Simulation summary

With HSE06+D3(BJ), we obtain for a sheet of BiSb5Se9 an ionization energy of 5.75 eV.

Calculations on a 2D sheet of Sn₂SSe₂Te (Pm, #6) (1 layer thick) with PBEsol+D3(BJ) (remark: doubtful) yield an ionization energy of 5.38 eV.